Computed values

DFT (PBE) run on ZrSiO4 (zirconium(IV) silicate) (I41/amd, #141), (110) surface, 7.1 Å thick layer finished: electron affinity = 3.65 eV
DFT (PBEsol) run on cadmium mercury sulfide (Cd5HgS6) (P3m1, #156), neutral V_{Cd} defect (site 4 of 5), 36-atom supercell, referenced to the pure elements finished: formation energy = 3.87 eV